First-principles data

| Formula | Space group | System | Functional | Remark | Result |
|---|---|---|---|---|---|
| L21 CrCo₂Al | - | biaxially strained by +2% in the (001) plane, cell otherwise fixed | PET-OMat-S (machine-learned potential) | without LO-TO splitting | highest phonon wavenumber at q = 0 (without LO–TO splitting) 330 1/cm |
| Na3TaSe4 | I-42m | - | DFT (PBEsol) | - | electron effective mass m* 0.96 mₑ |
| SnZn₃Se₂Te₂ | Amm2, orthorhombic | - | LAK | - | formation energy -0.53 eV atom⁻¹ |
| HfTiSi₂S₈ | I-4m2, tetragonal | uniaxially strained by -1.5% along [100] | r2SCAN meta-GGA | - | minimum optical phonon frequency ω_min at the Γ point (imaginary modes negative) -54.11 1/cm; orientationally averaged electronic relative permittivity ε_r,∞ 9.625; polarization-averaged long-wavelength refractive index 3.103 |
| HfNbSi₂C₄ | P3m1, trigonal | biaxially strained by -2.25% in the (0001) plane | HSE06 hybrid DFT | - | volume 12.2 Å³ per atom |
| SrPdZnGa | Cm, monoclinic | - | DFT (PBEsol) | doubtful: it relaxed to a cell whose proportions differ from the given one's by over 8% | calculated band gap 0.00 eV |
| Mg₂Zn₃S₄Te | R3m, rhombohedral | biaxially strained by +1.5% in the (0001) plane | HSE06 hybrid DFT | - | volume 23.3 Å³ per atom |
| Y2Co4AlGa3 | Amm2 | - | HSE06 hybrid DFT | - | volume 15.9 Å³ per atom |
| Ga₆P₂As₃Sb | P-4m2, tetragonal | - | PET-OMAD-S+D3(BJ) (machine-learned potential) | - | formation energy -0.25 eV atom⁻¹ |
| Na₄Ni₃Pd₃ | Cm, monoclinic | - | DFT-LDA | - | DOS within ~0.4 eV of E_F 1.217 states/eV per atom; spin polarization around the Fermi energy -31.71 %; largest atomic spin magnetic moment 0.434 Bohr magnetons |
| Mg2CdZn2O5 | R-3m | +1.5% uniaxial strain along [1-100] | r2SCAN meta-GGA | doubtful: the result may have an error that comes from the set-up or the analysis | directionally averaged lattice thermal conductivity κ_L at room temperature 6.065 W/(m·K); lattice thermal conductivity κ_⊥ (normal to c) at room temperature 6.840 W/(m·K); phonon thermal conductivity along the c-axis at room temperature 4.514 W/(m·K); direction-averaged lattice contribution to the thermal conductivity at room temperature with every element isotopically pure 6.160 W/(m·K) |
| Cu2CaGeTe4 | I-42m | - | r2SCAN meta-GGA | doubtful | directionally averaged hole effective mass (harmonic mean) 0.467 mₑ |